DFT results

| Crystal | Symmetry | System | Theory | Remark | ¹⁷⁷Hf Fermi contact hyperfine interaction [MHz] | Axial hyperfine constant b of hafnium-177 with A∥ = a + 2b [MHz] |
|---|---|---|---|---|---|---|
| monoclinic HfO2 | P21/c | La on Hf's site next to interstitial H, charge +1, spin 1/2, about C1 symmetry, nucleus: Hf with 7 O at 2.00 to 2.32 Å, 2.1 Å from the atom with the most spin | DD-PBE0 on HSE06 geometries | the isotropic part lacks core polarization | -23.0 | -1.13 |
| hafnium silicate (HfSiO₄) | I4₁/amd, #141 | V_O, charge +1, spin 1/2, about Cs symmetry, nucleus: Hf with 7 O at 2.02 to 2.26 Å, 3.74 Å from the atom with the most spin | DD-PBE0 on HSE06 geometries | this charge is never the stable one; the isotropic part lacks core polarization | 18.4 | 3.59 |